Simulation summary

Formula  Space group  Case  Functional  Phonon frequency at 50% of cumulative κ_lat (grain size 100 nm) [cm⁻¹]  Phonon frequency at 90% of cumulative κ_lat (grain size 100 nm) [cm⁻¹]
copper nickel oxide Cu2NiO2  C2/c  300 K  r²SCAN+U  69  227